First-principles data

Formula  Symmetry  Case  Method  Remark  Result
orthorhombic LuNiSn2  Pnma  -  DFT (r2SCAN)  -  cell volume per atom 20.8 A^3/atom
trigonal AlCr2N3  P-3m1  compare: mixture  PBEsol against the same mixture  -  formation energy with respect to competing phases (PBEsol) 51 meV atom⁻¹
tetragonal Sr4Cu(AsO4)3  I-42d  -  DD-r2SCANH with spin-orbit coupling  -  calculated bandgap 5.02 eV
tetragonal SrIr3GaAl2  P4/nmm  -  r2SCAN+rVV10  -  shear elastic modulus 56 GPa; E 133 GPa
triclinic Na8Mg2In4SnGeTeSe4S11  P1  -  hybrid DFT (HSE06)  -  calculated Eg^dir 0.74 eV; calculated E_gap with SO coupling 0.69 eV
monoclinic Ga4As2O9  P2/m  -  DFT (r2SCAN)  -  cell volume per atom 12.1 A^3/atom
orthorhombic ZrSnO4  Cmmm  -  DFT (r2SCAN)  -  shear elastic modulus 98 GPa; E 254 GPa
trigonal Ti6C5Sb  P-3m1  -  DFT (r2SCAN)  the magnetic order is undecided  net magnetization 0.04 μ_B/atom
rhombohedral Zn15Os(CO3)16  R-3  -  DFT (r2SCAN)  -  bulk modulus B0 138 GPa
rhombohedral Zr5CN4  R-3m  dilute Cu solute  DFT (r2SCAN)  -  ΔH_sol(Cu) 1.68 eV; Cu solution enthalpy at saturation 1.68 eV; lattice volume change per dissolved copper atom -1.2 Å^3
hexagonal Zr2In  P63/mmc  -  DFT (r2SCAN)  -  E_f -0.34 eV per atom
trigonal Sc4TaN4  P3m1  -  DFT (r2SCAN)  -  E_f -1.84 eV per atom